* gas-phase dissociative electron attachment e⁻ + 4-FC6H4NH2 → C6H4F (SMILES Fc1cc[c]cc1) + NH2⁻, parent molecule: 4-fluoroaniline: CCSD(T)//ωB97X-D3(BJ) (remark: not checked against measurements) thermochemical threshold energy at 0 K 3.67 eV
* α-cristobalite SiO2(101) with 4.9 single silanols per nm², ordered monolayer of the aminosilane C10H17NSi (O-H* + R-SiMe2(NMe2) → O-SiMe2R* + HNMe2, R = phenyl), 2.45 molecules per nm², 2 per cell: rev-vdW-DF2 (remark: this kind of calculation missed its lab check; such changes were mostly too negative) change in work function on coating (the step in the vacuum level, with no band bending) -0.80 eV
* a-InGaZnO4 (low density, 5.24 g/cc), Zn atom (bonded to 4 O; 2.41 Å from the defect) at interstitial H (charge +1; as a hydroxyl; nearest metals Zn at 2.4 Å, Zn at 2.4 Å, In at 2.7 Å, In at 2.7 Å and In at 2.7 Å): r2SCAN (remark: not checked against measurements; a learned potential made the glass; without the cell's charged background, about 0.2 eV higher per unit of positive charge; with the core hole its sign may differ) initial-state Zn 1s binding-energy shift (relative to its element's mean in the defect-free film) -0.09 eV, initial-state Zn 1s binding-energy shift (relative to the same atom without the defect) 0.13 eV
* amorphous Si3N4 with surface densities of 4.3 NH2 and 4.3 NH per nm², reaction N-H* + Zr(NMe2)4 → N-Zr(NMe2)3* + HNMe2 (Zr(NMe2)4 = tetrakis(dimethylamido)zirconium), A = 1.16 nm² per cell: r²SCAN+rVV10 (remark: includes a surface proton's move; its edge-sharing tetrahedra may be unusually reactive; one patch of a glass that a learned potential made; the slab has a lower form) length of the new Zr-N bond in the product 2.34 Å
* tetragonal (P42/nmc) HfO2 with Mn on 3.12% of the cation sites and compensating vacancies on 1.56% of the O sites, stress-free, one quasi-random Hf31MnO63 cell: LDA (remark: not checked against measurements; the cell is held, and may deform if free) mean optical permittivity 5.23
* TaN (space group P-6m2), WC-type structure, in uniaxial strain normal to (10-10), lateral lattice held: r2SCAN distance between the Ta-N neighbours that the load stretches most (at 15% tensile strain) 2.477 Å, distance between the Ta-N neighbours that the load stretches most (at 18% tensile strain) 2.559 Å, distance between the Ta-N neighbours that the load stretches most (at 21% tensile strain) 2.652 Å, distance between the Ta-N neighbours that the load stretches most (at 24% tensile strain) 2.772 Å
* InN (indium nitride) (space group P63mc), (0001) I2 intrinsic stacking fault: PBEsol on r²SCAN geometries step in an electron's potential energy across the fault (going towards the cation face) -0.165 eV
* Ru(0001), with a quarter layer of O in hcp hollows (2×2), C atom (bonded to O and 3 C) of intact adsorbed tBuOH, coverage 0.99 per nm²: r²SCAN ΔSCF on r²SCAN+rVV10 geometries (remark: its lab check passed, but had no case like this; the hole is probably overscreened in this small cell) core-level C 1s binding energy (from the Fermi level, calibrated to one measured line) 286.63 eV
* aqueous conversion of [Cu(CH3O3S)(H2O)3] (roughly tetrahedral, singlet, ligand bound by 1 sulfuryl O) to [Cu(CH3O3S)(H2O)] (linear, singlet, ligand bound by 1 sulfuryl O), balanced by liquid water; ligand, in any protonation state: methanesulfonate: LC-ωPBE-D3(BJ)/SMD//B3LYP-D4 with no outer waters (remark: not checked against measurements) standard Gibbs energy change at 25 °C -18.0 kJ/mol
* an O vacancy in amorphous In-Zn oxide (In:Zn = 1:1), 162-atom sample no. 1, Fermi level at the conduction band minimum, against ½O2: HISS (remark: a learned potential made the glass; not checked against measurements) formation energy at the most stable site (charge 0) 2.72 eV
* a shorted capacitor of polar (Pca21) Hf0.5Zr0.5O2 (111) between Ru(0001) electrodes, 8 cation planes thick, ordered alloy, hcp Ru strained to fit the film, abrupt single-domain model, polarization counted from cubic fluorite: RPBE on r²SCAN+rVV10 geometries (remark: the same calculation in r2SCAN+rVV10 missed its lab check; includes any change in the interface's bonding) change in the electron barrier on polarization switching (pointing away from the electrode minus toward it) -0.20 eV
* As dangling bond (backed by one Al, one Ga and one In) with O in place of the As near the interface of Al2O3 on As-terminated In0.5Ga0.5As(001), 1.1 Å deep in In0.5Ga0.5As, interface 1, top As-terminated In0.5Ga0.5As(001)/Al2O3 interface: HSE06 (remark: one site in one model; shallow levels aren't counted) stable charge across the gap of In0.5Ga0.5As 0.00 e
* oxygen atom at a regular site near the amorphous HfO2/amorphous InGaZn4O7 interface, 2.0 Å into the amorphous InGaZn4O7 from interface 2, total charge +1, reaction: O-H → H on another O, sought towards the channel's middle: r²SCAN + transition-state theory with a kT/h prefactor (remark: one path at one site in one model; the reactants have a lower arrangement; not checked against measurements) log10 of the zero-point-corrected forward rate per second (at 125 °C) 2.5, log10 of the zero-point-corrected forward rate per second (at 400 °C) 7.0
* dissociation of adsorbed CH3N(C)CH2CN(CH3)CH3 into adsorbed CH3N(C)CH2CN(CH2)CH3 and H on Ni(111): r²SCAN+rVV10//rev-vdW-DF2 (remark: not checked against measurements) reaction energy (each species adsorbed separately) -0.01 eV
* polar orthorhombic HfO2 with Ce substituting for 6.25% of the cations, (111)-oriented film at -3% epitaxial strain, biaxial, one Hf30Ce2O64 special quasirandom structure, uniform switching in which polar layers become spacers and vice versa: r²SCAN+rVV10 (remark: not checked against measurements) switching barrier 31.9 meV per formula unit, energy of the reversed state relative to the start, with the dopants left in place 0.0 meV per formula unit, spontaneous polarization (half the charge switched along c) 55.9 μC/cm², spontaneous polarization (normal to the film) 33.7 μC/cm²
* Mg and Si co-doped wurtzite AlN (16.7% and 16.7% of cation sites, respectively), film orientation (0001), -3% biaxial strain, Al32Mg8Si8N48 simulation cell, one quasi-random structure: r²SCAN+rVV10 mean Born effective charge of N (perpendicular to c) -2.51 e, mean Born effective charge of N (along c) -2.64 e
* aqueous-phase reaction SiH2(OH)-Si(SiH3)(GeH3)2 + F⁻ (Si–Si cleavage, SiGe cluster model), 3 extra explicit H2O, [etchant] = 1 M, associative pathway: PBE0-D3(BJ)/SMD//B3LYP-D4 (remark: this method missed its lab check) Gibbs energy of the product complex relative to the separated reactants (25 °C) -30.0 kJ/mol
* In-Ga-Zn oxide (amorphous, 2:2:1 metal atomic ratio), Ga atom (bonded to 4 O; 3.45 Å from the defect) at interstitial H (charge -1; as a hydroxyl; nearest metals Ga at 2.4 Å, In at 2.6 Å, In at 2.7 Å, In at 3.2 Å and In at 3.2 Å): r2SCAN (remark: such values missed their lab check; a learned potential made the glass; metals trap two of the electrons, and in HSE06 such forms are almost never as stable as charge +1; includes a lasting rearrangement of the glass) quadrupole coupling C_Q of ⁷¹Ga -17.8 MHz, field-gradient asymmetry η 0.64
* gaseous methoxo(methyl)bis(methylcyclopentadienyl)hafnium (Hf(MeCp)2Me(OMe)), C atom (bonded to 3 H and Hf), molecule in isolation: PBEsol ΔSCF on r²SCAN+rVV10 geometries (remark: its lab check passed, but lacked some of these elements) core-level C 1s binding energy (from the vacuum level, calibrated to one measured line) 288.31 eV, core-level C 1s binding-energy shift (relative to C bonded to 4 H in gaseous CH4) -2.53 eV
* pristine (010) facet of Pnma NiSi (smallest lattice constant b), Si atom (in H7NSi3; bonded to 2 H and N, and to Ni of the surface) of reacted trisilylamine (split into H7NSi3 (on Ni and Si), H (on Si) and H (on Ni)), adsorbate coverage of 0.89 per nm²: RPBE ΔSCF on r²SCAN+rVV10 geometries (remark: not checked against measurements; the thin slab distorts; the surface is metastable, as it has a lower form; other products may be lower) core-level Si 2p3/2 binding-energy shift (relative to Si bonded to 3 H and N in gaseous SiH3(NSi2H6), after adding the adsorbate-free surface's work function) -2.19 eV
* Re segregant at the Σ3 (111)[1-10] STGB in bcc Mo, replacing the most tightly squeezed molybdenum atom, one solute atom for every 0.69 nm²: r2SCAN (remark: this method missed its lab check) segregation energy from a substitutional site in bulk Mo (negative if bound) -0.48 eV
* formation of TiCl3* and C2H6* from Ti(C2H5)Cl3* and H* on Al-terminated γ-TiAl(110): optB88-vdW//rev-vdW-DF2 (remark: this method puts whole depositions too far uphill) reaction energy (each species adsorbed separately) 0.22 eV
* Al (aluminum) (space group Fm-3m), freestanding 0.92-nm-thick (111)-oriented thin film, thickness 4 ML, temperature 300 K, current direction [10-1]: r2SCAN (remark: not checked against measurements) ballistic conductance per width 15.7 G₀/nm, ballistic conductance per cross-sectional area 1.32 ×10¹⁵ S/m², ratio to the bulk's ballistic conductance per area 0.964, ratio to the bulk's conductivity (at the same constant relaxation time) 0.794
* reaction Zn(C2H5)(hfac)* → Zn(hfac)* + C2H5* on Rh(111), hfac: hexafluoroacetylacetonate: harmonic transition-state theory on r²SCAN+rVV10//rev-vdW-DF2 (remark: the same calculation in rev-vdW-DF2 missed its lab check on barriers; the slab's lower magnetic state isn't used) log10 of the forward rate constant in s⁻¹ (200 °C) 11.4, log10 of the forward rate constant in s⁻¹ (300 °C) 11.6, log10 of the forward rate constant in s⁻¹ (400 °C) 11.7, log10 of the backward rate constant in s⁻¹ (300 °C, per site at unit coverages) 10.7, log10 of the reaction probability per collision from the gas (300 °C) 0.0